Simulation summary

With PET-OMAD-S+D3(BJ) (machine-learned potential), we obtain for the zinc-blende mercury selenide (110) surface [F-43m, no. 216] (film thickness 8.7 Å) a surface energy of 0.39 J/m².
Calculations on cubic SrPbNiWO<sub>6</sub> [F-43m, no. 216] with GGA-PBEsol (remark: doubtful) yield a mean electron effective mass of 0.67 electron masses.
Calculations on a neutral C vacancy in SiC [P63/mmc] (48-atom cell) with PBE+D3(BJ) (remark: doubtful) yield a density of states within about 0.4 eV of the Fermi level of 0.051 states/eV per atom.
Calculations on a neutral Ge-on-Si antisite (next to 1 Ge and 3 Si) in Si7Ge [P-43m] (32-atom cell) with HSE06@PBE yield a computed widest gap near the Fermi level of 0.953 eV and a computed gap between filled and empty levels of 0.953 eV.